Calculated properties

LaRh<sub>3</sub>Pd<sub>2</sub> [P6/mmm] by r²SCAN → La-site V<sub>zz</sub> 7.93 ×10²¹ V/m², (V<sub>xx</sub> − V<sub>yy</sub>)/V<sub>zz</sub> at the La site 0.00, magnitude of C<sub>Q</sub>(La) 39.5 MHz, highest La NQR frequency 8.46 MHz, Rh-site V<sub>zz</sub> -1.68 ×10²¹ V/m², (V<sub>xx</sub> − V<sub>yy</sub>)/V<sub>zz</sub> at the Rh site 0.10